First-principles data

gas-phase EI fragmentation pathway OsBr3 + e⁻ → OsBr2 + Br⁺ + 2e⁻
functional: r2SCAN-D4//ωB97X-D3(BJ)
remark: not checked against measurements
thermodynamic threshold (T = 0 K): 14.99 eV

dissociative electron attachment to gas-phase AgCl(N2) yielding Cl⁻ and Ag(N2)
functional: B2GP-PLYP-D3(BJ)//ωB97X-D3(BJ)
remark: not checked against measurements; a ligand is only loosely held, with no true bond
thermodynamic threshold (T = 0 K): 0.13 eV

electron-induced dipolar dissociation of gaseous SiFCl into F⁻ and SiCl⁺
functional: B2GP-PLYP-D3(BJ)//ωB97X-D3(BJ)
remark: not checked against measurements
thermodynamic threshold (T = 0 K): 10.20 eV

gas-phase dissociative electron attachment e⁻ + AsCl2(OEt) → AsCl(OEt)⁻ + Cl
functional: r2SCAN-D4//ωB97X-D3(BJ)
remark: not checked against measurements
thermodynamic threshold (T = 0 K): 2.19 eV

gas-phase dissociative ionization e⁻ + GaH2(OiPr) → GaH2⁺ + OiPr + 2 e⁻
functional: PBE0-D3(BJ)//ωB97X-D3(BJ)
remark: not checked against measurements
thermodynamic threshold (T = 0 K): 10.93 eV

the gas-phase dissociative ionization e⁻ + WCl(NH2) → WCl⁺ + NH2 + 2 e⁻
functional: CCSD(T)//ωB97X-D3(BJ)
remark: not checked against measurements; a ground state's spin is unsure
thermodynamic threshold (T = 0 K): 12.09 eV

gas-phase dissociative ionization e⁻ + SiMe2(NH2)2 → SiMe(NH2)2 + CH3⁺ + 2 e⁻
functional: B2GP-PLYP-D3(BJ)//ωB97X-D3(BJ)
remark: not checked against measurements
thermodynamic threshold (T = 0 K): 13.64 eV

gas-phase dissociative electron attachment e⁻ + GaMe2(NMe2) → GaMe2⁻ + NMe2
functional: r2SCAN-D4//ωB97X-D3(BJ)
remark: not checked against measurements
thermodynamic threshold (T = 0 K): 2.30 eV